{"compound": "Y4PtAl3", "space_group": "Pmm2", "method": "HSE06 hybrid DFT", "remark": "doubtful: it includes the strain energy of another functional's geometry", "formation energy [eV/atom]": -0.7}
{"compound": "Ba2Li6In", "space_group": "P-3m1", "method": "WC", "formation energy [eV/atom]": -0.1}
{"compound": "C14H24N2NiO15P4", "space_group": "C2/c", "system": "+1% biaxial strain in the (001) plane", "method": "r2SCAN meta-GGA", "net magnetization [μB/atom]": 0.0}
{"compound": "C8H6Se2", "space_group": "P2_1/c", "system": "at p = 2 GPa", "method": "MGGAC", "remark": "doubtful", "me* [m_e]": 2.02}